First-principles data

| crystal | symmetry | system | theory | average volume per atom [Å³ per atom] |
|---|---|---|---|---|
| Ga₃Hf₃Ti₂ | P6₃/mcm, hexagonal | - | PET-OMAD-S (machine-learned potential) | 18 |
| Mo₃NbS₇Se | Pm, monoclinic | biaxial ε∥ = +3%, (001) plane | r2SCAN+D3(BJ) | 19 |